Calculated properties

At the transition-state theory on r2SCAN+rVV10 (no better than guessing on published processes) level, the initial uptake of tricarbonyl(cycloheptatriene)molybdenum after the inhibitor butanal (100 Pa; a layer with a one-molecule gap in each cell wherever it stays) on clean Mo(110) surface versus an a-SiO2 surface with 4.1 OH groups per nm² (precursor at 10 Pa) (remark: this method missed its lab check on sticking probabilities; first steps on ideal surfaces, not a film's selectivity; one patch of a glass that a learned potential made; the slab has a lower form; this approach missed its lab check on selectivity; uptake on Mo(110) is rough; uptake on SiO2 may be too low) shows a lg of the substrate-to-substrate uptake rate ratio, Mo(110) divided by SiO2, T = 150 °C of -24.6.